Calculated properties

| Compound | Symmetry | System | Functional | Remark | Result |
|---|---|---|---|---|---|
| intermetallic Fe4Pt | I4/m | (110) facet, 13.8 Å film | DFT-r2SCAN | - | surface energy σ 2.65 J/m^2 |
| intermetallic Ti5Sn | - | (100)-oriented film, about 8 Å thick, with Zr for the outermost Ti | DFT-r2SCAN | - | electronic DOS in a window of about ±0.2 eV centered on the Fermi energy 1.000 states/eV per atom |
| Ta4Ru | I4/m | (100) surface, 7.2 Å film | r2SCAN+D3(BJ) | - | electronic DOS in a window of about ±0.2 eV centered on the Fermi energy 0.777 states/eV per atom |
| rubidium iron oxide (Rb3FeO3) | C2/m | N substituting for O (5-fold site), 1 in 12 | mBEEF | doubtful: it includes the strain energy of another functional's geometry | ΔE_sub 4.06 eV |